Within LAK on r2SCAN geometries, an O atom (bonded to 2 In and 1 Zn; 3.84 Å from the defect) at an O vacancy holding one H (charge -1; as H on metal; the missing O was bonded to 3 Ga; nearest metals Ga at 1.7 Å, Ga at 2.0 Å, Ga at 2.2 Å, Ga at 3.0 Å and Zn at 3.3 Å) in a-InGaZnO$_{4}$ obtained at a quenching rate of 3 K ps⁻¹ (remark: such values missed their lab check; a learned potential made the glass; metals trap two of the electrons, and in HSE06 such forms are almost never as stable as charge +1) is found to have a C_Q(¹⁷O) of 5.58 MHz. Within DFT (PBEsol), a single Co adatom at an A step (with a square microfacet) of Ir(111) (remark: the same calculation in r2SCAN+rVV10 missed its lab check on barriers) is found to have an energy barrier for adatom hops across the upper terrace of 0.295 eV, a barrier to adatom hopping along the ascending step edge, on the lower terrace side of 0.983 eV, a downhill hopping barrier across the step, from the upper edge of 0.451 eV, an ESB for a descending hop (descent transition state relative to terrace transition state) of 0.053 eV, a step-edge exchange barrier for downward transport, referenced to the adatom at the upper edge of 0.947 eV and an ESB for descent by exchange (descent transition state relative to terrace transition state) of 0.550 eV.